Calculated properties

compound; symmetry; functional; shear elastic modulus [GPa]; Young modulus [GPa]
tetragonal HgCd4Te5; I-4m2; r2SCAN+rVV10; 14; 37
CrB-type YbSi; -; DFT (r2SCAN); 51; 122
La4Au2O; Fd-3m; DFT (r2SCAN); 23; 63
trigonal InSiO3; P-31m; DFT (r2SCAN); 56; 147
Bi2Sn2S5; P-3m1; r2SCAN+rVV10; 24; 61
cubic Sc3ZnO; Pm-3m; DFT (r2SCAN); 83; 199
cubic Ti6Pd7Al16; Fm-3m; DFT (r2SCAN); 77; 194
triclinic ReTeSe; P-1; DFT (r2SCAN); 24; 59